oxygen interstitial (O_i) in amorphous InGaZnO₄, Fermi energy at the conduction band edge, ½O₂ reference, site relaxing to an O–O peroxide dimer in the 0 charge state, with Ga at 1.91 Å and In at 2.63 Å on one end, two In at 2.17 and 2.24 Å on the other; HISS (remark: a learned potential made the glass; not checked against measurements, and a related check on crystals missed; a single hole may be bound too weakly; one site in one model; includes a lasting rearrangement of the glass; a lower form of another sort isn't counted); formation energy in charge state -1: -0.17 eV
CHOH adsorbed on Ru(0001) precovered with 1.9 (Cp) per nm², 1.59 nm² cell; optB88-vdW//rev-vdW-DF2 (remark: the same calculation in rev-vdW-DF2 missed its lab check on clean surfaces; an adsorbed state may be short-lived); formation energy referenced to gas-phase CH₄, H₂O and H₂: 1.21 eV
Mo(110) with adsorbed Mo(CH₃)Cl; RPBE//rev-vdW-DF2 (remark: the same calculation in rev-vdW-DF2 missed its lab check); E_f (vs. Mo(s), CH₄(g), HCl(g), H₂(g)): -0.29 eV